Simulation summary

1. C6H14AuN4O12 (space group P-1): HSE06+D3(BJ) computed energy gap 0.00 eV
2. CoHfSi2Zr (space group #12): PBEsol computed energy gap 0.00 eV
3. Cu3Pd5 (space group #123): BLYP computed energy gap 0.00 eV
4. GeO4Zr (space group #119): evGW0@r2SCAN computed energy gap 5.57 eV